Simulation summary

B3LYP-D4/C-PCM with no outer waters gives aqueous [Fe(C2H3O3)(H2O)4]²⁺ (octahedral, sextet, ligand bound by 1 alcohol O and 1 carboxyl O, protonated at carboxyl O; ligand, in any protonation state: glycolate) a bond length from Fe to the ligand's alcohol O of 1.849 Å, a d(Fe–O_carboxyl) of 2.144 Å, a shortest Fe–OH2 bond length of 2.066 Å and a maximum Fe–O distance to coordinated water of 2.102 Å.